Calculated properties

crystal	symmetry	system	theory	remark	isotropic ⁸⁹Y hyperfine coupling a [MHz]	axial ⁸⁹Y hyperfine coupling b (A∥ = a + 2b) [MHz]
cubic yttrium oxide	-	complex of a zirconium-on-yttrium substitution and an yttrium vacancy, charge -1, spin 1/2, on the Y site with 6 O at a mean 2.28 Å and the Y site with 6 O at a mean 2.28 Å, about C1 symmetry, nucleus: Y with 6 O at 2.20 to 2.37 Å, 2.28 Å from the atom with the most spin	DD-PBE0 on HSE06 geometries	this charge is never the stable one; the isotropic part lacks core polarization	7.66	-0.17
HZO	Pc	complex of a fluorine-on-oxygen substitution and an yttrium-on-zirconium substitution, polar orthorhombic phase, Hf and Zr in alternate (001) planes, charge +1, spin 1/2, on the O site with 1 Hf and 2 Zr at a mean 2.11 Å, about C1 symmetry, nucleus: Y with 1 F at 2.20 Å and 6 O at 2.20 to 2.37 Å, part of the defect, 2.37 Å from the atom with the most spin	DD-PBE0 on HSE06 geometries	a lower, rearranged state exists; the isotropic part lacks core polarization	1.51	-0.56
wurtzite AlN	P63mc	Y on Al's site next to Zn on Al's site, charge +1, spin 1, about C1 symmetry, nucleus: Y with 5 N at 2.14 to 2.86 Å, part of the defect, 2.18 Å from the atom with the most spin	r2SCAN on HSE06 geometries	the isotropic part lacks core polarization	-7.56	-5.30